Calculated properties

formula; space group; system; method; remark; result; observed
HfO2; Pca21; -2% biaxial strain in the (001) plane; HSE06+BSE; -; n(589 nm) with excitonic effects 2.255; unstrained HfO2 (phase not stated): refractive index 1.95 (infrared)
CoSi; C2/m; -; HSE; -; computed bandgap energy 0.00 eV; -
AgRhSnS4; Imma; -; optB88-vdW; doubtful: it includes the strain energy of another functional's geometry; ΔEf -0.56 eV per atom; -
Sc6Zn2HgAl3; Cmmm; -; r²SCAN; -; "D_calc 4.862 g/cc; avg. NN distance rNN 2.892 angstrom; cell length a 4.739 angstrom; unit cell dimension b 14.21 angstrom; c-axis lattice parameter 6.917 angstrom; mean bond length at the Zn site for 8-fold coordination 2.914 angstrom"; -